Ca3MgNb2N6 in P1
functional: MS1
alloy formation enthalpy from the C2/c parent compounds Ca2NbN3 and Mg2NbN3: 19.99 meV atom⁻¹